* hexagonal tantalum(III) nitride (P-6m2): DFT-LDA E_form -1.57 eV per atom [measured: TaN (phase not stated): formation enthalpy -58.2 kcal/mol (298 K)]